Calculated properties

| formula | space group | method | result |
|---|---|---|---|
| Y2Ni2Sn | Immm, #71 | DFT (PBEsol) | formation energy from the elements -0.62 eV/atom |
| TaMoSi | Ima2, #46 | DFT (PBEsol) | wavenumber of the lowest-lying optical phonon at the Brillouin zone centre (negative if imaginary) 123.6 cm⁻¹; electron-phonon coupling strength λ 0.706; electron mean free path at 300 K 2.532 nm |
| Ag2CaSiSSe3 | Cm, #8 | r2SCAN meta-GGA | volume per atom 25.5 Å^3/atom |
| CdTiTeO6 | P312, #149 | r2SCAN meta-GGA | density ρ 5.748 g/cm3; mean nearest-neighbour (NN) spacing 1.976 Å; unit-cell parameter a 5.161 Å; lattice parameter c 4.807 Å; Cd-site bond length averaged over the 6 nearest neighbours 2.336 Å |